DFT results

With r²SCAN+D3(BJ), we obtain for ordered YInSe₀.₅S₂.₅ (Cm, No. 8) a volume per atom of 26 Å³/atom.

With HSEsol, we obtain for Co substituting for Al in RuAl2 (Fddd) (1 in 16) (remark: doubtful: the moment doesn't fit the electron count, so bands are partly filled on this k-mesh) a total magnetic moment per cell of 2.25 Bohr magnetons and a maximum local spin moment of 2.283 Bohr magnetons.

Calculations on neutral Ta_Rh in Rh₂V₅Ta (P4̄m2, No. 115) (32-atom host supercell, chemical potentials taken from the elemental phases) with PET-MAD-S 1.6 (machine-learned potential) yield an E_f of 1.6 eV.

Calculations on GeSnC₃ (Imm2, No. 44) with DFT (PBEsol) (remark: doubtful: it relaxed to a cell whose proportions differ from the given one's by over 8%) yield a density of states within about 0.4 eV of the Fermi energy of 0.169 states/eV per atom.

Calculations on C_O in Zr₂O (P3̄m1, No. 164) (substitution level 1/9) with HSE06 hybrid DFT yield a density of states within about 0.4 eV of the Fermi energy of 0.279 states/eV per atom.

With mBEEF, we obtain for Rb_Ba in Nb₅Ba₂O₉ (P4/mmm, No. 123) (substitution level 1/4) a density of states within about 0.4 eV of the Fermi energy of 0.183 states/eV per atom.

With r²SCAN+rVV10, we obtain for ordered In₀.₈₇₅Ga₀.₁₂₅As₀.₆₂₅Sb₀.₃₇₅ (R3m, No. 160) a calculated energy separation between the highest filled and lowest empty states of 0.000 eV.

With HSE06+D3(BJ), we obtain for Sb_Se (site 2 of 2) in NbSe₂ (niobium diselenide) (P6₃/mmc, No. 194) (substitution level 1/32) (remark: doubtful: the cells may differ in a second way, such as a distortion that only some of them made, so their differences needn't come from the stated change) a density of states within about 0.4 eV of the Fermi energy of 0.442 states/eV per atom.

Calculations on a (100) slab of ordered GaP₀.₆As₀.₄ (Imm2, No. 44) (d_slab = 3.9 Å) with r²SCAN+D4 yield an ionisation energy of 5.7 eV.

Calculations on Sb_Si in Sr₃SiO₅ (tristrontium silicate) (P4/ncc, No. 130) (substitution level 1/4) with r2SCAN meta-GGA yield a calculated width of the largest electronic gap close to E_F of 1.965 eV and a calculated energy separation between the highest filled and lowest empty states of 1.057 eV.

With r2SCAN meta-GGA, we obtain for Zn2GaPN4 (Pmn21) a Debye temperature Θ_D from the average sound velocity of 658.5 K.

Calculations on Cr_Si in γ-nickel orthosilicate (substitution level 1/4) with r²SCAN+rVV10 yield a total magnetic moment per cell of 18 Bohr magnetons and a maximum local spin moment of 1.707 Bohr magnetons.

With r²SCAN+rVV10, we obtain for a (100) slab of CuNiNb₆ (I4/mmm, No. 139) (d_slab = 11.6 Å) a density of states within about 0.2 eV of the Fermi energy of 1.050 states/eV per atom.

Calculations on Co2Pt2Ni3 (C2/m) with EAM (force field) yield a volume per atom of 12 Å³/atom.

With r²SCAN+SOC, we obtain for TlCs₄Cl₅ (I4, No. 79) (remark: doubtful) a hole effective mass m_h* harmonically averaged over directions of 2.442 mₑ.

With DFT (PBEsol), we obtain for neutral v_Zn (next to 3 Se and 1 Te) in ordered Cd₀.₆Zn₀.₄Se₀.₈Te₀.₂ (R3m, No. 160) (40-atom supercell) (remark: doubtful) a calculated width of the largest electronic gap close to E_F of 0.343 eV.

With DFT-LDA, we obtain for a sheet of WMoS3Se (P2/m) (2 layers) an ionisation energy of 5.6 eV.

Calculations on a (110) slab of CrMo₂W (P4/mmm, No. 123) (d_slab = 8.7 Å) with HSE06 hybrid DFT yield a work function of 4.8 eV.

With r2SCAN meta-GGA, we obtain for As_Te in CdAg₂SiSe₂Te₂ (Fmm2, No. 42) (substitution level 1/8) a cell parameter a of 8.331 Å, a b lattice parameter of 8.688 Å, a c-axis length of 12.41 Å, an avg. dopant–NN distance (4 neighbors) of 2.497 Å and a change in average atomic volume of -1.807 %.

With DFT (PBEsol), we obtain for neutral v_Ag in AlAgMo₃Nb₃ (R3, No. 146) (32-atom supercell) a density of states within about 0.4 eV of the Fermi energy of 1.003 states/eV per atom.

With HSE06 hybrid DFT, we obtain for a (101̄0) slab of Ga₃PtNb₂ (P6₃/mmc, No. 194) (d_slab = 4.5 Å) a density of states within about 0.2 eV of the Fermi energy of 0.748 states/eV per atom.

Calculations on a (112̄0) slab of Al₃CuNi (R3m, No. 160) (d_slab = 8.3 Å) with HSE06 hybrid DFT yield a density of states within about 0.2 eV of the Fermi energy of 0.346 states/eV per atom.

Calculations on the (100) surface of Pb2CdSSe2 (I4mm) (8.4 Å film) with DFT (PBEsol) yield a conduction band minimum below the vacuum level of 3.9 eV.

With PET-MAD-S 1.6 (machine-learned potential), we obtain for As_V in D022 vanadium trialuminide (I4/mmm, No. 139) (substitution level 1/9) an energy of substitution of 3.3 eV.

With mBEEF, we obtain for Hf_Zr in Pt₃ZrMg₂ (P4/mmm, No. 123) (substitution level 1/4) (remark: doubtful) an energy of substitution of -0.1 eV.

With r2SCAN meta-GGA, we obtain for Ni₂Ac₄Mg₂O₁₁N (P4/mmm, No. 123) (middle pair) a closest separation of the N atom pair of 3.656 Å.

With r²SCAN+rVV10+SOC, we obtain for F_C in Al₂Ta₃C (P4₁32, No. 213) (substitution level 1/4) an energy of substitution of 0.5 eV.

Calculations on a (110) slab of Al₂CS (I4̄2d, No. 122) (d_slab = 8.9 Å) with r2SCAN meta-GGA yield a surface energy σ of 1.6 J/m2.

Calculations on neutral v_C in a sheet of CuNiC₄N₄ (20-atom host supercell, chemical potentials taken from the elemental phases) with DFT (PBEsol) yield an E_f of 3.0 eV.

With SevenNet-0 (machine-learned potential), we obtain for Sb_Ti in FeB-type titanium monosilicide (Pnma, No. 62) (substitution level 1/16) an energy of substitution of 3.5 eV.

Calculations on a (010) slab of ordered In₀.₈Ga₀.₂P₀.₂As₀.₈ (Cm, No. 8) (d_slab = 6.3 Å) with MACE-MPA-0 (machine-learned potential) yield a surface energy σ of 0.5 J/m2.

Calculations on ordered KIn₀.₅Ga₀.₅S₂ (Pc, No. 7) with r2SCAN meta-GGA yield a hole effective mass m_h* harmonically averaged over directions of 1.127 mₑ and a ΔE_mix vs. Pna21 KInS₂ and Pna21 KGaS₂ of 1.278 meV per atom.